DFT results

Formula, Symmetry, Theory, Result
Ba6AuI3Br2, C2/m, r2SCAN+rVV10, NN Ba–Au separation 3.22 Å; NN Ba–Br separation 3.33 Å; NN Ba–I separation 3.50 Å
SrAuZn2Si, I4mm, r²SCAN, modulus of the zinc nuclear quadrupole coupling e²Qq/h 7.32 MHz; position of the highest-frequency peak in the zinc NQR spectrum 2.20 MHz; Vzz at the Si nucleus 1.85 ×10²¹ V/m²; electric field gradient asymmetry η at the silicon nucleus 0.00
CsAgZnCl5, C2/c, r2SCAN+rVV10, net magnetic moment μ 0.00 Bohr magnetons per atom
Ca3PdAl3Ge2, P-62m, r²SCAN, modulus of the aluminum nuclear quadrupole coupling e²Qq/h 6.71 MHz; position of the highest-frequency peak in the aluminum NQR spectrum 1.97 MHz; Vzz at the Ge nucleus -14.1 ×10²¹ V/m²; electric field gradient asymmetry η at the germanium nucleus 0.00; modulus of the germanium nuclear quadrupole coupling e²Qq/h 66.6 MHz; position of the highest-frequency peak in the germanium NQR spectrum 11.1 MHz